Simulation summary

SrCrF4 [Cmc2_1] by r2SCAN+rVV10 → bulk modulus 66 GPa
TaWTe4 [Pmn2_1] by r2SCAN+rVV10 → density 9.28 g/cm³, energy above competing phases 9 meV/atom, cohesive energy 4.72 eV/atom, states at Fermi level 0.38 per eV per atom
Sr2CaGeH2 [Cmcm] by r2SCANh → volume 24 Å³ per atom
CsRbO [C2/m] by r2SCAN+rVV10 → net moment 0.0 μB per atom
Mn3(CO3)2Br2 [P-3] by PBE → density 2.78 g/cm³, energy above competing phases 104 meV/atom, cohesive energy 4.95 eV/atom
BiTaO4 [Cmc21] by r2SCAN → density 9.05 g/cm³, energy above competing phases 20 meV/atom, cohesive energy 6.01 eV/atom [expt.: BiTaO4 (phase not stated): density = 9.149 g/cm³ (from XRD lattice parameters)]
Ba2CoO3I [Pmc2_1] by r2SCAN+U+rVV10 → largest atomic moment 2.74 μB, magnetisation 0.00 T, lead of parallel spins over the best other order -17 meV per magnetic atom
BeSO4 [P3121], gap: HSE06 by the Bethe-Salpeter equation (on r2SCAN's bands) → binding energy of the lowest singlet exciton by the Bethe-Salpeter equation 1.717 eV, height of the first bright exciton above the lowest singlet 398 meV, total oscillator strength of the first bright exciton 0.14 per nm³, best-polarised oscillator strength of the first bright exciton 0.2 per nm³, height of the lowest singlet exciton above the lowest triplet 628.3 meV